First-principles data

formula & symmetry & case & theory & remark & result \\
\hline
amorphous InGaZnO4 & - & O atom (bonded to 1 In, 2 Ga and 1 Zn; 3.07 Å from the defect) at interstitial H (charge -1; as H on metal; nearest metals Zn at 1.7 Å, In at 1.8 Å, Ga at 2.9 Å, Zn at 3.0 Å and In at 3.2 Å) & LAK on r2SCAN geometries & such values missed their lab check; a learned potential made the glass; usually not the lowest form at this charge; includes a lasting rearrangement of the glass & quadrupole coupling C_Q of ¹⁷O -2.35 MHz \\
TaCl$_5$/fluorinated m-HfO$_2$(-111) (18.3 F nm⁻²) & - & adsorbed as the whole molecule, 0.76 per square nanometre & r2SCAN+rVV10 & partly dissociated, with a bond stretched by over 18%; the surface is metastable, as it has a lower form; a bond of the surface opens & net Bader charge on the adsorbate 0.15 e; vacuum level shift on adsorption -0.87 eV \\
amorphous InGaO_x (In/Ga = 1/5) & - & O atom (bonded to 3 Ga; 3.02 Å from the defect) at interstitial H (charge -1; as H on metal; nearest metals Ga at 1.7 Å, In at 2.0 Å, Ga at 3.1 Å, Ga at 3.2 Å and Ga at 3.2 Å) & LAK on r2SCAN geometries & such values missed their lab check; a learned potential made the glass; usually not the lowest form at this charge; includes a lasting rearrangement of the glass & quadrupole coupling C_Q of ¹⁷O 4.75 MHz \\
Ru(C6H6)(tmm) adsorbed on Ru(0001) & - & tmm: trimethylenemethane & rev-vdW-DF2 & this method missed its lab check on binding energies & harmonic free energy of adsorption at 10 Pa (200 °C) -0.52 eV; harmonic free energy of adsorption at 10 Pa (300 °C) -0.26 eV; harmonic free energy of adsorption at 10 Pa (400 °C) -0.01 eV \\
a-Al$_2$O$_3$ with 7.2 OH/nm² & - & etch step *Al + *OH + HF(g) + H2O(g) → *Al-F + H2O(g) + H2O(g) (HF turning OH into H2O, with H2O as the proton's relay), 1.11 nm² surface cell & r2SCAN+rVV10 & not checked against measurements; a better way to the gas may need less; a lower path may exist; one patch of a glass that a learned potential made; the surface is metastable, as it has a lower form & overall barrier (largest rise from any state to a later one, desorption included) 1.15 eV \\
cleavage of hydrogen from surface-bound SiHN(CH$_3$)$_2$, with SiN(CH$_3$)$_2$ and H both staying adsorbed, on NbSi$_2$(10-12) terminated by silicon & - & - & rev-vdW-DF2 & this method missed its lab check & activation barrier from the adsorbed reactant 0.14 eV \\
MoSi$_2$ & I4/mmm & vacancy-assisted Ni migration, Mo sublattice, paired with V_Mo, rich limits at the elemental references or the onset of spontaneous vacancy formation, other compounds not considered & r2SCAN & this method missed its lab check; may not be converged with the cell's size; an upper bound; diffusion in real samples may be far faster & activation energy of diffusion with equilibrium vacancies (Mo-rich) 9.91 eV; activation energy of diffusion with equilibrium vacancies (Si-rich) 8.50 eV \\
a Si dangling bond (backed by three Si) with added H near the interface of nitrided SiO2 on Si(001) & - & 1.4 Å into the Si from interface 1 & r2SCAN & one site in one model; a lower structure may be missing; the same calculation in HSE06 missed its lab check & binding energy (positive if bound) relative to interstitial H 8.6 Å into the Si (Fermi level at the VBM of Si) 2.21 eV; binding energy (positive if bound) relative to interstitial H 8.6 Å into the Si (Fermi level at mid-gap of Si) 2.59 eV; binding energy (positive if bound) relative to interstitial H 8.6 Å into the Si (Fermi level at the CBM of Si) 2.40 eV \\
the gas-phase dissociative electron attachment e⁻ + BBr3(py) → BBr3⁻ + pyridine & - & py: pyridine & B2GP-PLYP-D3(BJ)//ωB97X-D3(BJ) & not checked against measurements & thermochemical threshold energy at 0 K 0.42 eV \\
Si$_3$H$_8$* dissociation to SiH$_3$SiH$_2$* and SiH$_3$* on the silicon-terminated (021) surface of C49-phase TiSi$_2$ (a < c < b setting) & - & - & rev-vdW-DF2 & further bonds break past the saddle & Si-Si distance in the transition state (breaking bond) 3.11 Å; magnitude of the transition state's imaginary frequency (rigid slab) 177 cm-1; net Bader charge on the adsorbate in the transition state -0.65 e; zero-point correction to the forward barrier -0.06 eV \\
TiCl$_2$I⁺ formation from gas-phase TiCl$_3$I (e⁻ + TiCl$_3$I → TiCl$_2$I⁺ + Cl + 2e⁻) & - & - & CCSD(T)//ωB97X-D3(BJ) & not checked against measurements; some of this molecule's thresholds have a large triples correction & thermochemical threshold energy at 0 K 12.52 eV \\
the gas-phase dissociative ionization e⁻ + C2F5CN → C2F5 + CN⁺ + 2 e⁻ & - & parent molecule: pentafluoropropionitrile & ωB97M-V//ωB97X-D3(BJ) & - & thermochemical threshold energy at 0 K 18.83 eV \\